Task: estimate the hybrid DFT (HSE06) result for TiTa6V12WS38 (space group P1).
Answer: calculated E$_g$^dir 0.83 eV

Q: What does HSE06+D3 give for CdZnTe$_2$ (space group R3m)?
A: The calculated E$_g$^dir is 1.79 eV, the calculated E$_g$^SOC is 1.48 eV, the mass density is 5.91 g cm⁻³ and the decomposition energy (negative if stable) is 20 meV/atom.